Calculated properties

Task: estimate the RPBE result for boundary diffusion of the substitutional-Ge/Ru-site-vacancy pair along the Σ3 (111) symmetric tilt boundary with [1-10] tilt axis in CsCl-type RuAl (remark: not checked against measurements).
Answer: defect segregation energy with respect to bulk RuAl (negative = bound) -1.40 eV